Computed values

Calculations on Al3BN2P2 [P-4m2] (+1.6% biaxial strain in the (001) plane) with hybrid DFT (HSE06) yield a computed smallest direct gap of 1.359 eV, an energy difference ΔE with respect to the unstrained lattice of 4.760 meV atom⁻¹ and a mean biaxial stress (tension positive) of 3.653 GPa.

Calculations on AgZn4Y [F-43m, #216] with hybrid DFT (HSE06) yield an electronic density of states near the Fermi level (within about 0.2 eV) of 0.457 states/eV per atom.

Calculations on Pt3Hf5 [P-4m2, #115] (+3% uniaxial strain along [001]) with DFT (r2SCAN) (remark: without LO-TO splitting) yield an ω_max(Γ) of 233 cm⁻¹.

With hybrid DFT (HSE06), we obtain for Al4GaPAs4 [Imm2, #44] (at 1.5 GPa) an average volume per atom of 22.0 Å^3/atom.

Calculations on Li7TaO6 [R3] (+2.4% biaxial strain in the (0001) plane) with PET-OMat-S+D3(BJ) (machine-learned potential) yield an average volume per atom of 9.3 Å^3/atom.

Calculations on InAl2N3 [I-4m2] (-3% uniaxial strain along [110]) with DFT (PBEsol) yield an average volume per atom of 11.9 Å^3/atom.

Calculations on Ni2NbTa [P4/mmm, #123] with TPSS yield an average volume per atom of 14.0 Å^3/atom.

With DFT (r2SCAN), we obtain for BaPdGa [P-6m2] a wavenumber of the lowest-lying optical phonon at the Brillouin zone centre (negative if imaginary) of 71.25 cm⁻¹, a ρph(300 K) in the ab plane of 38.41 uOhm cm, a 300 K lattice-scattering resistivity along c of 70.08 uOhm cm, an electron-phonon coupling constant λ of 0.719 and an electronic mean free path ℓ at 300 K of 3.886 nm.

With OFR2, we obtain for Pb4AsSbBr2 [P2/m] an average volume per atom of 31.3 Å^3/atom.

With DFT (PBEsol), we obtain for GaZnCo6Ge4 [P6/mmm, #191] an average volume per atom of 13.4 Å^3/atom.

Calculations on Mn4STe3 [R3m, #160] (on the lattice of Zn4STe3) with DFT (PBEsol) yield an electronic density of states near the Fermi level (within about 0.2 eV) of 0.745 states/eV per atom, a spin polarization near the Fermi level of -30.82 % and a maximum atom-resolved spin moment of 4.164 μ_B.

Calculations on Rh6Sc2B [Fm-3m, #225] with DFT (r2SCAN) yield an E_f of -0.82 eV per atom.